DFT results

When the (10-10) surface of YNi2Ge (space group P63/mmc) (7.0 Å film) is calculated with DFT-LDA (remark: doubtful: it includes the strain energy of another functional's geometry), the surface energy σ is 2.15 J/m².